| Compound | Case | Method | Minimum Al-Ir internuclear distance [Å] | q_Bader(Al solute) [e] | Expansion normal to the boundary relative to the clean boundary [Å] |
|---|---|---|---|---|---|
| aluminum at a Σ5 coincidence-site-lattice symmetric tilt boundary in fcc Ir, (310) plane and [001] tilt axis | solute in place of Ir, solute density per area 4.28 nm⁻² | r²SCAN | 2.41 | 2.28 | -0.11 |